DFT results

ZrTa2C3 (space group P-3m1), B_{C} defect (next to 6 Ta), 8.33% B doping by PBE → density of states within about 0.4 eV of the Fermi level 0.287 states/eV per atom
CuO (space group P42/mmc) by r2SCAN+D3(BJ) → density of states within about 0.4 eV of the Fermi level 0.573 states/eV per atom
Li2CdSnGe2 (space group R3m), V_{Cd}^0 defect, calculated in a cell of 24 atoms by PBE → density of states within about 0.4 eV of the Fermi level 0.233 states/eV per atom
molybdenum antimonide (space group Im-3m), As_{Sb} defect (7-fold site), 1 in every 28 substituted by PBE (remark: doubtful) → density of states within about 0.4 eV of the Fermi level 0.707 states/eV per atom
Hf2CN (space group R-3m), Mo substituting for Hf (next to 3 C and 3 N), under -0.5% of biaxial strain in the (0001) plane ({111} on the underlying cubic axes), 1 in 16 by PBE → density of states within about 0.4 eV of the Fermi level 0.253 states/eV per atom
FeNiB2 (space group P2_1/m), V_{B}^0 defect (site 2 of 2), calculated in a cell of 32 atoms by PBE → density of states within about 0.4 eV of the Fermi level 0.503 states/eV per atom, spin polarisation near the Fermi level -26.71 %, net spin moment of the cell 3.867 μB, largest spin moment on one atom 1.148 μB
CaPd2As2 (space group P4/mmm) by PBEsol → density of states within about 0.4 eV of the Fermi level 0.435 states/eV per atom
W5Ge3 (space group P63/mcm), neutral W vacancy (8-fold site), 32-atom cell by PBEsol → density of states within about 0.4 eV of the Fermi level 0.654 states/eV per atom
WNbS2Se2 (space group P-6m2), neutral Se vacancy, 24-atom cell by PBE → density of states within about 0.4 eV of the Fermi level 0.310 states/eV per atom
CaBe2Ge2 (space group P4/nmm), Ca_{Ge}^0 defect (5-fold site), calculated in a cell of 30 atoms by PBE → density of states within about 0.4 eV of the Fermi level 0.220 states/eV per atom
MoReS2Te2 (space group Imm2), As substituting for Te (next to 2 Mo and 1 Re), 25% As by SCAN → density of states within about 0.4 eV of the Fermi level 0.282 states/eV per atom
WTiSiGe (space group Pmm2) by rev-vdW-DF2 → density of states within about 0.4 eV of the Fermi level 0.474 states/eV per atom
Pt2S2SeTe (space group P3m1), S_{Pt}^0 defect (next to 3 S and 3 Se), calculated in a cell of 24 atoms by r2SCAN+rVV10 → density of states within about 0.4 eV of the Fermi level 0.229 states/eV per atom
LiMg2Pt (space group R-3m), Pd_{Pt} defect, +2% equibiaxial strain parallel to (111), Pd doping level 25% by revPBE → density of states within about 0.4 eV of the Fermi level 0.372 states/eV per atom
WMoN2 (space group P3m1), O_{N} defect (site 4 of 4), 1 in every 16 substituted by PBE → density of states within about 0.4 eV of the Fermi level 0.390 states/eV per atom
C54-titanium disilicide by PW91 → density of states within about 0.4 eV of the Fermi level 0.361 states/eV per atom
TiPdGe (space group P31m), Si_{Ge} defect (next to 3 Pd and 6 Ti), 1 in every 9 substituted by PBEsol → density of states within about 0.4 eV of the Fermi level 0.657 states/eV per atom
PdNiGe2 (space group Pmn21), neutral Ni vacancy, 32-atom cell by PBEsol → density of states within about 0.4 eV of the Fermi level 0.317 states/eV per atom
Li2ScNbS4 (space group P2/m) by PBE → density of states within about 0.4 eV of the Fermi level 0.382 states/eV per atom
TiNbCN (space group P3m1) by LDA → density of states within about 0.4 eV of the Fermi level 0.301 states/eV per atom
Li2Fe2CS (space group P4mm), As_{C} defect, 1 in every 4 substituted by PBEsol (remark: doubtful) → density of states within about 0.4 eV of the Fermi level 0.431 states/eV per atom
Hf2TiWSi8 (space group C222) by PBE → density of states within about 0.4 eV of the Fermi level 0.305 states/eV per atom
WReO6 (space group Pmma), N_{O} defect (site 5 of 5), 1 in every 24 substituted by PW91 → density of states within about 0.4 eV of the Fermi level 0.141 states/eV per atom
W5Mo (space group Cmmm) by PBE → density of states within about 0.4 eV of the Fermi level 0.504 states/eV per atom